First-principles data

- wurtzite gallium nitride [#186], Co incorporated on the Ga sublattice, defect density 1e20 cm-3, -1 charge state, 3 unpaired spins, electron-phonon scattering not included: PBEsol (partly with r2SCAN force constants) + T-matrix and Boltzmann transport (remark: the same calculation in r2SCAN missed its lab check on dopants that give free carriers; the defect's scattering is probably a little low; leaves out scattering by the defect's spin or reorientation) lattice thermal conductivity at 300 K (perpendicular to c) 170 W/(m K), lattice thermal conductivity at 300 K (along c) 170 W/(m K)